- triclinic (NH4)2(N2H6)(SO4)2 (space group P-1, triclinic): r2SCAN+rVV10 average net Bader charge per N atom -1.01 e, average net Bader charge per H atom 0.52 e, average net Bader charge per S atom 4.05 e, average net Bader charge per O atom -1.42 e
- monoclinic barium phosphide BaP3 (space group P2_1/c, monoclinic): r2SCAN+rVV10 shifted to the HSE06 gap calculated absorption onset relative to the band gap 0.23 eV, threshold energy for direct absorption of 10 per micrometer 2.50 eV, coefficient of direct absorption for 589 nm light 0.00 per μm, photovoltaic efficiency limit of a 0.5 μm film from direct optical transitions 15.9 %
- SnIrS3 (space group P21/m): r2SCAN+rVV10 elastic constant C11 126 GPa, elastic constant C12 41.3 GPa, elastic constant C13 22.5 GPa, elastic constant C22 171 GPa, elastic constant C23 25.1 GPa, elastic constant C33 48.1 GPa
- monoclinic AuSbS3 (space group P2_1/c, monoclinic): r2SCAN+rVV10 calculated Eg 0.9 eV
- Na3P3O9·6H2O (space group P-1): r2SCAN+rVV10 E(VB) − E(VB−1) 0.11 eV
- hexagonal strontium silicide Sr3Si5 (space group P-62m, hexagonal): DFT-r2SCAN shear elastic modulus 37.6 GPa, Young's modulus 89.9 GPa, Poisson ratio (ν) 0.20, crystallographic density Dx 3.29 g/cm^3, bulk modulus 49.2 GPa, universal anisotropy index (5G_V/GR + KV/KR − 6) 0.05
- tetragonal strontium silver gallium germanide SrAgGaGe2 (space group I-4m2, tetragonal): DFT-r2SCAN plasma frequency ωp 3.15 eV, rms Fermi velocity ⟨v_F²⟩^(1/2) 6.69 ×10⁵ m/s, ρ0λ product 35.8 ×10⁻¹⁶ Ω m², minimum plasma energy ħω_p 3.15 eV, ħω_p (max) 3.16 eV, resistivity × MFP along the best axis 34.9 ×10⁻¹⁶ Ω m²
- monoclinic scandium hafnium zirconium phosphide Sc2HfZrP4 (space group P2/m, monoclinic): DFT-r2SCAN volume-normalised absorption cross-section of a small spherical particle in water over 400–700 nm 14 μm²/μm³, volume-normalised absorption cross-section of a small spherical particle in water over 700–1350 nm 13 μm²/μm³
- tetragonal La5Si2Bi (space group I4/mcm, tetragonal): DFT-r2SCAN Vzz(Si) 3.58 ×10²¹ V/m², ηQ(Si) 0.30, Vzz(Bi) 13.3 ×10²¹ V/m², ηQ(Bi) 0.00, magnitude of e²qQ/h at the Bi site 135 MHz, highest Bi NQR frequency 22.5 MHz
- triclinic C18H22N2O4 (space group P-1, triclinic): r2SCAN+rVV10 2p orbital population per C atom (occupied states) 2.8, mean energy of the filled carbon 2p states measured from the valence band edge -4.33 eV, 1s orbital population per H atom (occupied states) 0.7, mean energy of the filled hydrogen 1s states measured from the valence band edge -4.90 eV, 2p orbital population per O atom (occupied states) 4.7, mean energy of the filled oxygen 2p states measured from the valence band edge -2.99 eV
- Cu6Au5Sb (space group Immm): DFT-r2SCAN volume-normalised absorption cross-section of a small spherical particle in water over 400–700 nm 22 μm²/μm³, volume-normalised absorption cross-section of a small spherical particle in water over 700–1350 nm 2.5 μm²/μm³
- tetragonal Sr-Ir-Zn compound Sr2IrZn7 (space group P-4m2, tetragonal): DFT-r2SCAN color coordinate L* 85, CIELAB red-green coordinate a* 0.00, b* coordinate in CIELAB colour space 8, C*ab 8